Computed values

Within r2SCAN, an O vacancy holding one H in amorphous In-Hf-Zn oxide (In:Hf:Zn = 3:1:2) (charge +1, with H bonded to In at 1.74 Å, In at 2.31 Å, and 2.83 Å from the nearest O) (remark: a learned potential made the glass; this method's wavenumbers just missed their lab check) is found to have a highest hydrogen mode frequency, harmonic of 1660 cm-1 and a H Bader charge of -0.39 e. a-In-Sb-O (In:Sb = 5:1) containing an H_i defect (total charge -1, r(H–Sb) = 1.80 Å, r(H–In) = 2.31 and 2.41 Å, r$_{min}$(H···O) = 2.33 Å) was studied in r2SCAN (remark: a learned potential made the glass; this method's wavenumbers just missed their lab check), where its highest hydrogen mode frequency, harmonic equals 1563 cm-1 and its H Bader charge equals -0.45 e.